DFT results

SiO2(101) (α-cristobalite, OSiMe3: 2.4 nm⁻², OH: 2.4 nm⁻²), C atom (in a molecule with no bond to the surface; bonded to 2 C and N) of intact adsorbed aniline, 0.61 nm⁻² coverage by r2SCAN on r2SCAN+rVV10 geometries (remark: one of several forms of this termination) -> C Bader charge (ground state) 0.29 e, atoms-in-molecules (AIM) charge on C with the core vacancy present and its charge counted -0.86 e, screening electrons gained by the adsorbate with the core hole (Bader count, which overstates charge transfer) 0.09